When a two-dimensional structure of VSnS₄ (C2/m, no. 12) (2-layer) is calculated with rVV10, the DOS within ~0.2 eV of EF is 0.384 states/eV per atom, the spin polarization ratio near the Fermi energy is 68.49 % and the maximum site-projected spin moment is 0.730 μ_B.
When IrPdGe₂ (Pmn2₁, no. 31) is calculated with GGA-PBEsol, the DOS within ~0.2 eV of EF is 0.183 states/eV per atom.